Computed values

When a vacancy on an O site in a stack of amorphous HfO2 with Ti3AlC(001) electrodes on both sides (in the a-HfO2 dielectric, 3.6 Å from the terminating plane of the electrode at interface 2, first shell of 3 Hf, density per area 7.2×10¹³ cm⁻²) is calculated with HSE (remark: one site in one model; includes a false magnetism of the electrode; only its sign was checked against measurements), the electron barrier shift (positive for an increase in effective work function) is -0.14 eV.
We ran HSE on V_O in a TaN(001)/m-HfO2(001)/TaN(001) stack (interface 2, 1.9 Å from the electrode's outermost plane, site bonded to 2 Hf and 1 Ta, 7.5×10¹³ /cm²) (remark: one site in one model; includes another atom's leaving its site; only its sign was checked against measurements) and found that its electron barrier shift (positive for an increase in effective work function) is -0.08 eV.